First-principles data

| Compound | Case | Functional | Remark | Result |
|---|---|---|---|---|
| the gas-phase ion-pair formation e⁻ + Pt(OH)(Me-amd) → Pt(OH)⁻ + Me-amd⁺ (rearranged) + e⁻ | Me-amd: N,N'-dimethylacetamidinato | B2GP-PLYP-D3(BJ)//ωB97X-D3(BJ) | not checked against measurements | thermochemical threshold E<sub>th</sub>(0 K) 10.32 eV |
| MgO | pair made of substitutional Na on the Mg site and an interstitial H atom, charge -1, spin 1/2, about C3v symmetry, nucleus: Na with 1 H at 1.84 Å and 6 O at 2.18 to 2.30 Å, part of the defect, 1.84 Å from the atom with the most spin | DD-PBE0 on HSE06 geometries | this charge is never the stable one; the isotropic part lacks core polarization | isotropic hyperfine constant A<sub>iso</sub> of ²³Na 2.69 MHz; anisotropic HFCC b for Na-23 (A<sub>parallel</sub> = a + 2b) 4.84 MHz |